First-principles data

According to PBEsol, Al2NP (P3m1, no. 156) (+2% equibiaxial strain in (0001), other strain components zero) has a strain energy E_s of 9.483 meV/atom and an average in-plane stress (tensile positive) of 4.929 GPa.

According to PET-MAD-S 1.6 (machine-learned potential), YIn4N5 (yttrium indium nitride) (I4/m, no. 87) (-1.5% isotropic strain within the (001) plane) has a strain energy E_s of 5.907 meV/atom and an average in-plane stress (tensile positive) of -5.006 GPa.